formula, symmetry, functional, result
hexagonal In₃Mg₃Pt, "P6₃/mmc, #194", r²SCAN, magnitude of CQ(In) 61.9 MHz; max. NQR freq. (In) 10.3 MHz
tetragonal Pt₉SbZn₂, "P4/mmm, #123", r²SCAN, magnitude of CQ(Sb) 87.7 MHz; max. NQR freq. (Sb) 26.3 MHz
orthorhombic Al₃HfZn₂, "Cmmm, #65", r²SCAN, magnitude of CQ(Zn) 4.68 MHz; max. NQR freq. (Zn) 1.38 MHz
Co2NiPd, P4/nmm, r²SCAN, magnitude of CQ(Pd) 36.2 MHz; max. NQR freq. (Pd) 10.9 MHz